Calculated properties

formula; symmetry; case; functional; remark; hole mass (harmonic mean over directions) [m_e]
rhombohedral CuGaO6Si2; R3, No. 146; (0001) plane strained biaxially by +1%; LDA; doubtful; 3.828